Q: What does r2SCAN give for the (0001) surface of hexagonal-diamond Ge [P63/mmc] (9.9 Å film, hydrogen-capped)?
A: The ionization potential is 4.41 eV.

Q: What does PBE give for Ta substituting for Zr in ZrGeO4 [I-4m2] (1 in 5)?
A: The calculated widest gap near the Fermi level is 2.962 eV and the calculated gap between filled and empty levels is 0.000 eV.

Q: What does PBEsol give for the (010) surface of Ti2PtNiSi2 (titanium platinum nickel silicide) [P2_1/m, #11] (slab thickness = 3.7 Å)?
A: The surface energy is 2.42 J/m2.

Task: estimate the r2SCAN result for thortveitite-type magnesium pyroarsenate.
Answer: formation energy -2.09 eV/atom

Task: estimate the PBE+D3(BJ) result for MgZnBr4 (magnesium zinc bromide) [P2/m, #10].
Answer: formation energy -1.38 eV/atom

Task: estimate the SCAN result for a (11-20) surface slab of lanthanum lutetium oxide (≈8-Å-thick layer with the outermost La substituted by Y, indices in the ordered crystal's lattice basis).
Answer: calculated smallest direct gap 3.354 eV

Q: What does PBE give for the (11-20) surface of Zn2STe [R3m] (4.0 Å film)?
A: The electron affinity is 3.02 eV.

Q: What does r2SCAN give for neutral antisite C on the Al sublattice in Ta3AlC2 MAX phase (periodic cell with 48 atoms)?
A: The density of states within about 0.4 eV of the Fermi level is 0.227 states/eV per atom.

Q: What does r2SCAN give for O substituting for N (site 6 of 6) in In2AlN3 [P3m1] (1 in 18)?
A: The lattice constant a is 3.403 Å, the lattice constant c is 16.74 Å, the mean distance from the doped site to its 4 nearest neighbours is 2.164 Å and the change in volume per atom is 1.011 %.

Q: What does PBEsol give for a neutral Hf vacancy (site 1 of 2) in Hf2ZrTiO8 (hafnium zirconium titanium oxide) [Pm, #6] (24-atom supercell, elemental reference states)?
A: The formation energy is 16.44 eV.

Q: What does HSE06@PBE give for the (010) surface of GaAlB2N4 [Cm, #8] (slab thickness = 4.2 Å)?
A: The calculated smallest direct gap is 2.684 eV.

Q: What does PBE give for anatase-type tin dioxide?
A: The formation energy is -1.59 eV/atom.
Experimentally, SnO2 (tetragonal, P42/mnm) has a formation enthalpy of -581 kJ/mol (293 K).

Q: What does GLLB-SC give for the (110) surface of C [Fd-3m] (15.1 Å film, hydrogen-capped)?
A: The calculated band gap is 5.10 eV.
In the lab, bulk C (diamond, Fd-3m) shows a band gap of 5.48 eV (CVD).

Task: estimate the LDA result for Cl-site Se in bismuth tellurochloride [P6_3mc, #186] (1 in every 8 substituted) (remark: doubtful: the moment doesn't fit the electron count, so bands are partly filled on this k-mesh).
Answer: net spin moment of the cell 0.527 μB and largest spin moment on one atom 0.081 μB

Task: estimate the PBE result for the (010) surface of Nb-Mo compound NbMo5 [Cmmm, #65] (slab thickness = 4.5 Å).
Answer: density of states within about 0.2 eV of the Fermi level 1.039 states/eV per atom

Q: What does WC give for the (010) surface of InGaAlAs3 (indium gallium aluminum arsenide) [Imm2, #44] (slab thickness = 8.2 Å)?
A: The ionization potential is 4.99 eV.

Q: What does PBEsol give for the (10-10) surface of PtVSi (platinum vanadium silicide) [P6_3/mmc, #194] (slab thickness = 10.9 Å)?
A: The work function is 5.09 eV.

Task: estimate the PBE+D3 result for Sb4SSe3I4 [Pm, #6].
Answer: calculated widest gap near the Fermi level 1.298 eV and calculated gap between filled and empty levels 1.298 eV

Q: What does r2SCAN give for O substituting for C in Hf2CSn MAX phase [P63/mmc] (1 in 8)?
A: The density of states within about 0.4 eV of the Fermi level is 0.337 states/eV per atom.

Task: estimate the MACE-MPA-0 (machine-learned potential) result for the (110) surface of B2 ScRu [Pm-3m] (13.6 Å film).
Answer: surface energy 1.81 J/m2

Q: What does PBEsol give for the (010) surface of MgCdZn2O4 (magnesium cadmium zinc oxide) [Cm, #8] (slab thickness = 8.3 Å)?
A: The mean distance to the nearest neighbour is 1.953 Å, the distance between the film's outermost nuclei is 7.013 Å and the shortest distance between two atoms is 1.861 Å.

Task: estimate the PBE result for beta-yttrium disilicate [C2/m, #12].
Answer: bulk modulus 138 GPa
Experimentally, Y2Si2O7 (γ, P21/c) has a bulk modulus of 112 GPa (ceramic).

Task: estimate the AM05 result for the (110) surface of L10 MnGa [P4/mmm] (3.8 Å film).
Answer: magnetic moment 1.69 μB/atom

Q: What does AM05 give for a neutral Ni vacancy in LiAlNi4Se8 (lithium aluminum nickel selenide) [I-4m2, #119] (28-atom supercell, elemental reference states) (remark: doubtful: it includes the strain energy of another functional's geometry)?
A: The formation energy is 1.30 eV.

Task: estimate the LDA result for the (111) surface of β-cobalt (slab thickness = 8.0 Å).
Answer: density of states within about 0.2 eV of the Fermi level 0.874 states/eV per atom, spin polarisation near the Fermi level -61.18 % and largest spin moment on one atom 1.649 μB

Task: estimate the r2SCAN result for the (001) surface of ullmannite (nickel antimony sulfide) (slab thickness = 8.9 Å).
Answer: work function 4.69 eV

Task: estimate the PBEsol result for the (11-20) surface of MgHgSeTe [R3m, #160] (slab thickness = 6.7 Å).
Answer: surface energy 0.31 J/m2

Task: estimate the rSCAN result for B6AsP2Sb3 [P31m, #157].
Answer: formation energy 0.13 eV/atom

Task: estimate the PBE result for the (11-20) surface of HfNbC2 (hafnium niobium carbide) [P-6m2, #187] (slab thickness = 8.0 Å).
Answer: density of states within about 0.2 eV of the Fermi level 0.525 states/eV per atom

Task: estimate the PBE result for a (10-10) surface slab of Re-Co compound Re3Co (~9 Å thick, outermost Re replaced by W).
Answer: work function 4.50 eV

Q: What does LDA give for the (10-10) surface of hexagonal gallium nitride (slab thickness = 11.2 Å)?
A: The calculated smallest direct gap is 1.609 eV.
When bulk GaN (P63mc) is measured, the band gap is 3.39 eV (300 K).

Q: What does r2SCAN give for the (101) surface of C16 Zr2Ni [I4/mcm] (8.0 Å film)?
A: The surface energy is 1.86 J/m2.